Calculated properties

According to DFT-r2SCAN, Na2Pd(SO4)2 [P-1] has a field gradient Vzz (Na) of 0.73 ×10²¹ V/m², a field gradient's asymmetry (Na) of 0.79, a quadrupole coupling size (Na) of 1.84 MHz, a highest NQR line (Na) of 1.01 MHz, a field gradient Vzz (S) of -3.04 ×10²¹ V/m² and a field gradient's asymmetry (S) of 0.73.
At the DFT-r2SCAN level, Ba2HfTcO6 [Fm-3m] shows a field gradient Vzz (O) of 4.56 ×10²¹ V/m², a field gradient's asymmetry (O) of 0.05, a quadrupole coupling size (O) of 2.82 MHz and a highest NQR line (O) of 0.846 MHz.
According to r2SCAN+rVV10, BaAl2Cl8 [P2/c] has a field gradient Vzz (Ba) of 4.73 ×10²¹ V/m², a field gradient's asymmetry (Ba) of 0.69, a quadrupole coupling size (Ba) of 27.0 MHz, a highest NQR line (Ba) of 14.5 MHz, a field gradient Vzz (Al) of -0.43 ×10²¹ V/m² and a field gradient's asymmetry (Al) of 0.99.
At the DFT-r2SCAN level, NbCuSn [Pnma] shows a field gradient Vzz (Nb) of -2.92 ×10²¹ V/m², a field gradient's asymmetry (Nb) of 0.03, a quadrupole coupling size (Nb) of 22.6 MHz, a highest NQR line (Nb) of 3.77 MHz, a field gradient Vzz (Cu) of 3.14 ×10²¹ V/m² and a field gradient's asymmetry (Cu) of 0.50.
At the DFT-r2SCAN level, SrRhPdSn2 [P4/nmm] shows a field gradient Vzz (Sr) of 1.11 ×10²¹ V/m², a field gradient's asymmetry (Sr) of 0.00, a quadrupole coupling size (Sr) of 8.22 MHz, a highest NQR line (Sr) of 1.37 MHz, a field gradient Vzz (Rh) of -0.39 ×10²¹ V/m² and a field gradient's asymmetry (Rh) of 0.00.
According to r2SCAN+rVV10, Na4SnSe4 [P-421c] has a field gradient Vzz (Se) of 32.2 ×10²¹ V/m² and a field gradient's asymmetry (Se) of 0.15.
At the DFT-r2SCAN level, Sr2NiN2 [I4/mmm] shows a field gradient Vzz (Sr) of 7.02 ×10²¹ V/m², a field gradient's asymmetry (Sr) of 0.10, a quadrupole coupling size (Sr) of 51.8 MHz, a highest NQR line (Sr) of 8.62 MHz, a field gradient Vzz (Ni) of -2.69 ×10²¹ V/m² and a field gradient's asymmetry (Ni) of 0.13.
According to r2SCAN+U, CeUVO6 [P-31c] has a field gradient Vzz (V) of 7.28 ×10²¹ V/m², a field gradient's asymmetry (V) of 0.00, a quadrupole coupling size (V) of 9.16 MHz, a highest NQR line (V) of 1.96 MHz, a field gradient Vzz (O) of -2.39 ×10²¹ V/m² and a field gradient's asymmetry (O) of 0.68.